Calculated properties

self-trapped holes (a peroxide at charge +2) in amorphous In-Ga oxide (In:Ga = 3:1), on atoms within a few Å of an O site at the top of the valence band, originally bonded to In at 2.05 Å, In at 2.14 Å, In at 2.19 Å; r2SCAN (remark: a learned potential made the glass; not checked against measurements, and a related check on crystals missed; a single hole may be bound too weakly; one site in one model; a lower form of another sort isn't counted); (2+/+) double donor level below the conduction band 0.17 eV; (2+/+) double donor level above the valence band 1.05 eV
4H-SiC (P63mc), interstitial Fe atom (Fe(i)), dopant-favourable growth limit, μ_Fe − μ_Fe(elemental) = -0.1 eV; r2SCAN with HSE06 band edges (remark: a lower state may be missing; not checked against measurements); defect formation energy ΔHD,q (q = +2, EF = EV) 2.61 eV; defect formation energy ΔHD,q (q = +1, EF = EV) 3.92 eV; defect formation energy ΔHD,q (q = 0, EF = EV) 5.61 eV; defect formation energy ΔHD,q (q = -1, EF = EV) 8.05 eV; defect formation energy ΔHD,q (q = -2, EF = EV) 10.80 eV; formation energy with the Fermi level at midgap 5.49 eV
reaction Ti(NH3)(Cp)* → Ti(NH3)* + (Cp)* on N/Ti-terminated TiN(100); harmonic transition-state theory on r2SCAN+rVV10//rev-vdW-DF2 (remark: the same calculation in rev-vdW-DF2 missed its lab check on barriers); log10 of the rate constant of the forward reaction in s⁻¹ at 200 °C -6.4; log10 of the rate constant of the forward reaction in s⁻¹ at 300 °C -2.9; log10 of the rate constant of the forward reaction in s⁻¹ at 400 °C -0.4; common logarithm of the rate constant of the back reaction in s⁻¹ per site, at 300 °C and unit coverages 11.7
Si-terminated PtSi(011) with one Pt atom replaced by Si at a depth of 1.0 Å, axis convention b < a < c, Si relaxes away from the substitutional site; BEEF-vdW on rescaled rev-vdW-DF2 geometries (remark: the same calculation in rev-vdW-DF2 missed its lab check on pure metals); Si_Pt defect formation energy with chemical potentials from solid Si and solid Pt 2.20 eV; impurity segregation energy, E(this site) − E(same site type 4.0 Å deep) -0.50 eV
SF4 adsorbed on β-Si3N4(0001) with 6.0 NH2 and 6.0 NH per nm², coverage 0.67 per nm², intact; RPBE-D3//r2SCAN+rVV10 (remark: not checked against measurements); adsorbate binding energy Eb (more negative = stronger binding) -0.68 eV
Si(GeH3)F2-H + HO2⁻ reaction (Si-H oxidation in water, cluster model of SiGe), reactants plus 3 explicit H2O, etchant conc. 1 M, multistep oxidative route; ωB97M-V/C-PCM//B3LYP-D4 (remark: this method missed its lab check); reactant-complex free energy at 25 °C, referenced to the free reactants 12.3 kJ mol⁻¹; Gibbs free energy of the intermediate (adduct) relative to the separated reactants at 25 °C -60.8 kJ mol⁻¹; Gibbs energy ΔG of the post-reactive complex relative to the reactants at infinite separation (25 °C) -509.5 kJ mol⁻¹
Ta substituting for Rh at the Σ5 (310)[001] symmetric tilt grain boundary in RhAl with the CsCl structure, solute on the Rh site 2.1 Å away from the interface plane, boundary area of 0.84 nm² per solute atom; r2SCAN (remark: not checked against measurements); impurity segregation energy with respect to a substitutional lattice site in bulk RhAl (negative if bound) -0.66 eV
densified non-crystalline SiO2, one HCl molecule, at the migration bottleneck of one glass model, inside a ring with 8 Si and 8 O members, centred 1.77 Å from the nearest atom before gas insertion, tightest contact 1.71 Å from guest H to host O; r2SCAN+rVV10 (remark: the glass is a bond-switching model; for the intact gas, which may also react with the glass); hopping distance for the barrier crossing 6.5 angstrom; largest net host-atom displacement for the hop across the barrier 0.6 angstrom; energy barrier for that single jump from its higher-energy side at coarser settings 0.78 eV; barrier height of that single hop above the lower of its two minima, at coarser numerical settings 2.20 eV
α-AlF3(11-20), ligand transfer F* + HCl → Cl* + HF, which hands Cl to a top Al atom (originally bonded to 5 F), 1.39 nm² cell; rev-vdW-DF2//r2SCAN+rVV10 (remark: r2SCAN+rVV10 missed its lab check on barriers; a lower path may exist); activation barrier relative to the adsorbed state 0.45 eV; apparent activation barrier relative to the separated reactants -0.25 eV; reverse barrier from the adsorbed products 0.58 eV; effective activation energy Ea,eff (largest uphill climb from any state to a later one, desorption included) 1.11 eV
2×1-reconstructed clean Si(001), reaction AsH2C(CH3)3(g) → AsHC(CH3)3* + H* (dissociative adsorption; AsHC(CH3)3 goes to the Si atom and H to the Ge atom) at the two atoms of one dimer (bare Si and bare Ge), in-plane supercell area 2.36 nm²; r2SCAN+rVV10; ZPE shift of the forward reaction barrier, from the adsorbed state -0.08 eV; zero-point energy correction to the transition-state energy relative to the separated reactants -0.05 eV; zero-point energy correction to the adsorption energy before reaction 0.03 eV; zero-point energy correction to the reaction energy from the separated reactants to the product 0.02 eV
aqueous Sn(OH)3-OSn(OH)3 + F⁻ reaction (Sn–O cleavage, SnO2 cluster model), 4 extra explicit H2O, [etchant] = 1 M, incoming ligand coordinates to the metal first; ωB97M-V/SMD//B3LYP-D4 (remark: this method missed its lab check; includes the metal's uptake of water; the metal may hold too few waters; forms with a further bridge, which can be much lower, were left out); Gibbs energy ΔG of the post-reactive complex relative to the reactants at infinite separation (25 °C) -84.7 kJ mol⁻¹
gaseous NbOCl2, name: dichlorooxoniobium; PBE0-D3(BJ)//ωB97X-D3(BJ) (remark: not checked against measurements; a ground state's spin is unsure); EA_adiab 2.12 eV; vertical detachment energy (VDE) of the anion 2.43 eV
O vacancy near the interfaces of HfO2 over SiO2 on Si(110), 1.6 Å into the amorphous SiO2 from interface 2, the first interface of SiO2 with HfO2, at a site bonded to 2 Si; HSE06 (remark: one site in one model; one charge is only metastable; not converged with the cell's size; this method missed its lab check; includes rebonding); ΔQ = (Σ mi ΔR_i²)^½ between charge states +2 and 0 22.0 amu^½ Å
gas-phase DEA reaction SnF4(AsH3) + e⁻ → SnF3(AsH3) + F⁻; ωB97M-V//ωB97X-D3(BJ) (remark: not checked against measurements); 0 K thermochemical threshold energy 1.28 eV
gaseous Rh(thd)⁺, doublet, cation of: (2,2,6,6-tetramethyl-3,5-heptanedionato)rhodium; ωB97X-D3(BJ); zero-point vibrational energy 7.760 eV
an isolated pair of neutral P and Ar atoms, lowest electronic state found, spin-unrestricted; scalar-relativistic Hartree-Fock (remark: unlike r2SCAN's); number of unpaired electrons (nα − nβ) at r = 0.7 Å 3; number of unpaired electrons (nα − nβ) at r = 2.2 Å 3
the gas-phase dissociative electron attachment e⁻ + TiHCl2 → TiCl2 + H⁻; r2SCAN-D4//ωB97X-D3(BJ) (remark: not checked against measurements); 0 K thermochemical threshold energy 1.82 eV
Ag, diffusion of the Ti(Ag)-V(Ag) complex, path: the lowest for long-range travel; RPBE (remark: a rival form or path lies close; the same calculation in PBEsol missed its lab check); minimum eigenvalue of ΔPij = Pij(saddle) − ⟨Pij(ground state)⟩, averaged over orientations, P being the elastic dipole tensor (positive for expansion) -1.5 eV; second-largest eigenvalue of the migration dipole tensor P_sad − ⟨Pgs⟩, ground state averaged over its orientations, positive sign for dilation -0.1 eV; largest eigenvalue of ΔPij = Pij(saddle) − ⟨Pij(ground state)⟩ averaged over orientations (positive for lattice expansion) 4.4 eV
Σ17(530)[001] STGB in diamond-cubic C; PBEsol (remark: from thin grains and few k-points, so it can be tenths of an eV off); E_HOMO − E_VBM,bulk -0.16 eV; lowest unoccupied level relative to the bulk conduction band minimum -0.67 eV
InGaZnO4 (P2/m), Al on Ga's site next to a vacancy of In, Ga and Zn ordered in rows, charge -3, on the In site with 6 O at 2.15 to 2.21 Å; r2SCAN (remark: such values missed their lab check, which had only other elements); initial-state Zn 2p core-level binding energy shift relative to the pristine crystal for an atom 4.8 Å from the defect center -0.67 eV
Si-H cleavage by H2O(l) in SiH(SiH3)2-H (cluster model for Si), no further explicit waters, etchant at 1 mol/L, direct path with no adduct; ωB97M-V/C-PCM//B3LYP-D4 (remark: this method missed its lab check); reactant-complex free energy at 25 °C, referenced to the free reactants 14.9 kJ mol⁻¹; free energy barrier measured from the isolated reactants at 25 °C for forming Si–O and breaking Si–H with H transfer 177.8 kJ mol⁻¹; Gibbs energy ΔG of the post-reactive complex relative to the reactants at infinite separation (25 °C) -32.6 kJ mol⁻¹
o-HfO2 (Pca21), Ta substitutional on Hf (Ta(Hf)), M_tot = 1 μ_B at q = -4, M_tot = 0 μ_B at q = -5; HSE06 (remark: an unsure charge correction; such values missed their lab check); Franck–Condon energy EFC in final charge state -4, from the ground-state geometry of initial charge state -5 0.77 eV; HR factor, q = -4, starting at the q = -5 geometry 23; effective phonon energy at charge -4, -4/-5 configuration coordinate 24 meV; Franck–Condon energy EFC in final charge state -5, from the ground-state geometry of initial charge state -4 0.73 eV; HR factor, q = -5, starting at the q = -4 geometry 21; effective phonon energy at charge -5, -4/-5 configuration coordinate 25 meV
YCoGe2 (Cmcm), r2SCAN structure, axes c < a < b; PBEsol; average Fermi velocity 5.61 ×10⁵ m/s
gas-phase abstraction Ir(EtCp)(chd) + CH3 → Ir(cyclo[CH2CHCHCHCHCH])(EtCp) + CH4, chd: 1,3-cyclohexadiene; r2SCAN-D4//ωB97X-D3(BJ) (remark: the same calculation in ωB97M-V missed its lab check on activation energies); ΔH‡(298 K) relative to separated reactants on the doublet surface 18.0 kJ mol⁻¹